First-principles data

When Ag1 Br6 Ti1 Tl1 in #149 is calculated with r2SCAN+rVV10, the minimum Ti–Br interatomic distance is 2.52 angstrom, the minimum Ag–Br interatomic distance is 2.83 angstrom and the minimum Tl–Br interatomic distance is 3.22 angstrom.